{"compound": "RaNbO3", "space_group": "Pm-3m", "system": "(111) surface", "method": "r2SCAN", "specific surface energy [J m⁻²]": 1.38}
{"compound": "tetragonal UW4C4 (1 2 0) surface", "space_group": "I4/m, tetragonal", "method": "r2SCAN", "specific surface energy [J m⁻²]": 2.40}
{"compound": "tetragonal Zr4Si7 (0 0 1) surface", "space_group": "P-4m2, tetragonal", "method": "r2SCAN", "specific surface energy [J m⁻²]": 1.83}
{"compound": "orthorhombic HfGeS3 (1 0 2) surface", "space_group": "Pnma, orthorhombic", "method": "r2SCAN", "specific surface energy [J m⁻²]": 0.09}
{"compound": "orthorhombic Sm3Bi7 (0 1 0) surface", "space_group": "Immm, orthorhombic", "method": "r²SCAN+rVV10", "specific surface energy [J m⁻²]": 0.74}
{"compound": "MnZrF6·5H2O", "space_group": "C2", "system": "(110) surface", "method": "r²SCAN+U+rVV10", "specific surface energy [J m⁻²]": 0.40}
{"compound": "orthorhombic Ta3W2B (1 0 1) surface", "space_group": "Cmcm, orthorhombic", "method": "r2SCAN", "specific surface energy [J m⁻²]": 3.12}
{"compound": "tetragonal Al4GeTe (0 0 1) surface", "space_group": "P4/nmm, tetragonal", "method": "r²SCAN+rVV10", "specific surface energy [J m⁻²]": 0.19}
{"compound": "orthorhombic Cu2ZnSnSe2S2 (0 0 1) surface", "space_group": "Fmm2, orthorhombic", "method": "r2SCAN", "remark": "may be polar", "specific surface energy [J m⁻²]": 0.87}
{"compound": "cubic Sr6Sn2N (1 0 0) surface", "space_group": "Fm-3m, cubic", "method": "r2SCAN", "specific surface energy [J m⁻²]": 0.67}
{"compound": "NbW3", "space_group": "Immm", "system": "(114) surface", "method": "r2SCAN", "specific surface energy [J m⁻²]": 3.55}
{"compound": "rhombohedral Zr2BS (10-14) surface", "space_group": "R-3m, rhombohedral", "method": "r2SCAN", "specific surface energy [J m⁻²]": 1.31}
{"compound": "monoclinic Se8S (1 0 0) surface", "space_group": "C2, monoclinic", "method": "r²SCAN+rVV10", "specific surface energy [J m⁻²]": 0.18}
{"compound": "orthorhombic GdBiCr2O6 (1 0 0) surface", "space_group": "Pmc2_1, orthorhombic", "method": "r2SCAN", "remark": "may be polar", "specific surface energy [J m⁻²]": 1.38}
{"compound": "triclinic TlCu3In6SiTe13 (1 0 -1) surface", "space_group": "P1, triclinic", "method": "r²SCAN+rVV10", "specific surface energy [J m⁻²]": 0.41}
{"compound": "orthorhombic TiTaO4 (0 0 1) surface", "space_group": "Pmn2_1, orthorhombic", "method": "r2SCAN", "specific surface energy [J m⁻²]": 1.05}